Calculated properties

Crystal	Space group	System	Functional	Work function φ [eV]
B1 praseodymium monoarsenide(110) surface	-	terminated by PrAs over PrAs	r²SCAN+rVV10	3.66
hexagonal Zr5Pb3Se(10-10) surface	P6_3/mcm	terminated by Zr over Zr and Pb	r2SCAN	3.67
hexagonal Y6RhSb2(0001) surface	P-62m	terminated by Y3Sb2 over Y3Rh	r²SCAN+rVV10	3.32
cubic YRu2Zn20(100) surface	Fd-3m	terminated by 2 Zn over 4 Zn	r2SCAN	4.03
tetragonal LaMnIrGe2(101) surface	I-4m2	terminated by Mn over Ge	r2SCAN	4.21
monoclinic V12O29(601) surface	C2/m	terminated by O over VO (out of VO3), O (out of VO), a half-occupied layer of O, VO, 4 O (out of 7 O), V, a half-occupied layer of O, V (out of VO) and V	r2SCAN	6.35
hexagonal MgNi6Si6(0001) surface	P6/mmm	terminated by MgSi2 over 3 Ni	r2SCAN	4.32
tetragonal BaSr3Bi2O(107) surface	I4mm	terminated by Bi over Sr (out of SrO) and Sr	r²SCAN+rVV10	3.52
ZrNi2Si2	I4/mmm	(001) surface, ending in half a plane of Zr over Si	r2SCAN	3.41
cubic TbOsGa3(100) surface	Pm-3m	terminated by Tb2OsGa over 4 Ga	r2SCAN	3.43
WGe2	I4/mmm	(101) surface, ending in Ge over W	r2SCAN	4.93
orthorhombic Zr2TiN(011) surface	Immm	terminated by Zr over N	r2SCAN	3.44
Y6Si2TeSe3	C2/m	(100) surface, ending in Y over TeSe	r²SCAN+rVV10	2.75
Au2InSn	Pmmn	(001) surface, ending in Sn over 2 Au	r2SCAN	4.42
rhombohedral Ti3Ru4Zn(01-12) surface	R-3m	terminated by a half-occupied layer of Ti over 2 Ru	r2SCAN	3.68
tetragonal Sc2Sb(110) surface	P4/nmm	terminated by Sc over ScSb	r2SCAN	3.07
hexagonal Ta5Al3C(0001) surface	P6_3/mcm	terminated by a half-occupied layer of Ta2C over Ta3Al3	r2SCAN	3.66
Zr2TlC	P63/mmc	(0001) surface, ending in Tl over Zr	r2SCAN	4.39
filled skutterudite PrFe4Sb12(111) surface	-	terminated by PrSb3 (out of PrSb6) over 3 Sb, 3 Fe (out of 4 Fe) and 3 Sb	r2SCAN	4.35
BaAg5	P6/mmm	(10-10) surface, ending in half a plane of Ag over BaAg	r2SCAN	3.02
monoclinic Nb6O(010) surface	C2/m	terminated by Nb2O over 2 Nb	r2SCAN	3.77
tetragonal BaIr2P2(101) surface	I4/mmm	terminated by P over Ir	r2SCAN	3.92
orthorhombic UPtGe(101) surface	Imm2	terminated by a half-occupied layer of Pt over U	r2SCAN	3.90
Heusler Co2MnSb(111) surface	Fm-3m	terminated by Co over Sb	r2SCAN	3.92
Sc8RhPd2	C2/m	(001) surface, ending in Sc over ScPd	r2SCAN	3.44
Heusler Ru2MnSi(111) surface	Fm-3m	terminated by Ru over Si	r2SCAN	4.10
G-phase Nb6Ni16Si7(100) surface	-	terminated by a half-occupied layer of Si over Nb	r2SCAN	4.86
monoclinic FeTi4S8(20-1) surface	C2/m	terminated by 4 S over 4 Ti	r2SCAN	5.68
Cu6GaO8	Fm-3m	(100) surface, ending in half a plane of Cu2Ga over 2 O	r2SCAN	6.10
orthorhombic ZrMnGe(001) surface	Pnma	terminated by a half-occupied layer of Mn over Ge	r2SCAN	4.02
cubic YCu7O12(110) surface	Im-3	terminated by a half-occupied layer of O over 2 O and O	r2SCAN	6.27
trigonal CaPdTeO6(10-10) surface	P-31c	terminated by Pd (out of PdTe) over a half-occupied layer of O, a half-occupied layer of O, Te (out of PdTe) and Ca2O4	r2SCAN	6.33